DFT results

At the MS2 level, Cu2HgSiO4 in Pmn21 (-0.75% uniaxial strain along [010]) shows a theoretical E<sub>g</sub> of 0.00 eV. According to HSE06 hybrid DFT, CaAg<sub>2</sub>Si<sub>2</sub> (calcium silver silicide) in #139 has a theoretical E<sub>g</sub> of 0.00 eV. According to HISS, Co5In2Ni in R3m (+1% biaxial strain in the (10-10) plane) has a theoretical E<sub>g</sub> of 0.00 eV. At the HSE06 hybrid DFT level, Rb<sub>2</sub>PdS<sub>2</sub> (rubidium palladium sulfide) in #36 shows a theoretical E<sub>g</sub> of 2.34 eV.